DFT results

* rhombohedral LaSb$_{5}$O$_{12}$ [R-3m]: HSE06 hybrid DFT calculated widest gap near the Fermi level 4.702 eV, calculated gap between filled and empty levels 4.702 eV
* L10 PtCo [P4/mmm], point defect Pb$_{Co}$, on 1 of 16 sublattice sites: HSE06 hybrid DFT (remark: doubtful: it includes the strain energy of another functional's geometry) substitution energy 0.08 eV
* trigonal CdPb$_{2}$Te$_{3}$ [P-3m1], (11-20) slab, film 11.1 angstroms in thickness: HSE06 hybrid DFT calculated band gap 1.29 eV
* cubic CrNb$_{3}$ [Fm-3m], (110) slab, film 9.0 angstroms in thickness: HISS (remark: doubtful: it includes the strain energy of another functional's geometry) surface energy 2.48 J/m2
* orthorhombic ScY$_{3}$O$_{6}$ [Cmc2$_{1}$], neutral point defect Y$_{Sc}$, 40-atom supercell: HSE06 hybrid DFT calculated widest gap near the Fermi level 5.482 eV, calculated gap between filled and empty levels 5.482 eV
* orthorhombic ordered Cd$_{0.75}$Zn$_{0.25}$O [Cmmm], neutral point defect V$_{O}$ (next to 5 Cd and 1 Zn), 32-atom supercell, elemental reference states: MACE-MPA-0 (machine-learned potential) defect formation energy 3.26 eV
* tetragonal Pt$_{3}$V$_{2}$ [I4/mmm]: HSE06 hybrid DFT (remark: doubtful: it includes the strain energy of another functional's geometry) energy of formation -0.64 eV/atom
* rhombohedral LaBaNO [R3m], neutral point defect Ba$_{La}$, 28-atom supercell, elemental reference states: r2SCAN meta-GGA defect formation energy 3.00 eV
* CsCl-type RhIn [Pm-3m], Zr substituting for In, 6.25% Zr: r2SCAN meta-GGA density of states within about 0.4 eV of the Fermi level 0.494 states/eV per atom
* tetragonal Cu$_{2}$Pt$_{5}$NiFe$_{4}$ [I4/mmm]: r2SCAN meta-GGA (remark: doubtful: it includes the strain energy of another functional's geometry) energy of mixing from Fe2Ni3Cu and Fe2Pt3Cu in the P4/mmm structure 1.446 meV/atom
* Fe3Ga2 [R-3m], Hg substituting for Ga, 1 in 14: DFT (PBEsol) lattice constant a 4.064 Å, lattice constant c 12.82 Å, mean distance from the doped site to its 14 nearest neighbours 2.739 Å, change in volume per atom 1.661 %
* Ir5Co4 [I4/mmm]: optB88-vdW (remark: not the ground state) calculated band gap 0.00 eV
* tetragonal Ag$_{2}$CaSr$_{2}$ [P4/mbm], neutral point defect V$_{Ca}$, 30-atom supercell: r2SCAN meta-GGA density of states within about 0.4 eV of the Fermi level 0.644 states/eV per atom
* triclinic Bi$_{2}$Rb$_{2}$O$_{5}$ [P1]: AM05 (remark: doubtful: a reported test of magnetic order or of stability may not show what is said of it) energy of formation -1.21 eV/atom
* monoclinic Bi$_{2}$FeF$_{8}$ [C2/m], (010) slab, film 11.0 angstroms in thickness: r2SCAN meta-GGA net moment 0.36 μB/atom
* rhombohedral La$_{2}$MgSiO$_{6}$ [R-3]: r2SCAN meta-GGA lattice constant a 5.399 Å, lattice constant c 13.14 Å
* orthorhombic Ga$_{5}$Co$_{2}$Ba [Immm], (100) slab, film 8.1 angstroms in thickness: DFT (PBEsol) (remark: doubtful) density of states within about 0.2 eV of the Fermi level 0.626 states/eV per atom
* monoclinic TaHf$_{3}$S$_{2}$Se$_{6}$ [P2/m]: HSE06+D3(BJ) energy of formation -1.43 eV/atom
* trigonal ordered Zr$_{0.5}$Ti$_{0.5}$As [P-3m1], (11-20) slab, film 5.5 angstroms in thickness: DFT-LDA density of states within about 0.2 eV of the Fermi level 0.619 states/eV per atom
* TiCo [Pnma], (100) surface, 5.2 Å film: r2SCAN meta-GGA density of states within about 0.2 eV of the Fermi level 0.696 states/eV per atom
* monoclinic Nb$_{2}$TaSc$_{3}$C$_{6}$ [C2/m]: rev-vdW-DF2 (remark: doubtful: it includes the strain energy of another functional's geometry) energy of formation -0.79 eV/atom
* PdCoGe [P-62m], Mn substituting for Co, 1 in 9: r2SCAN meta-GGA (remark: not the ground state) largest spin moment on one atom 4.139 μB
* tetragonal ZnNiRhTa [I-4m2], (100) slab, film 7.7 angstroms in thickness: WC work function 4.20 eV
* monoclinic GaAlSe$_{3}$ [Cc]: PET-MAD-S 1.6 (machine-learned potential) energy of formation -0.85 eV/atom